Formula & Symmetry & Theory & Result \\
\hline
Ca4PbGeO8 & Cmmm & HSE06 & average distance between Pb and its 6 nearest neighbours 2.087 angstrom \\
cadmium lead sulfide Cd$_{5}$PbS$_{6}$ & C2/m, no. 12 & HSE06 & average distance between Pb and its 6 nearest neighbours 2.894 angstrom; average distance between Cd and its 6 nearest neighbours 2.748 angstrom \\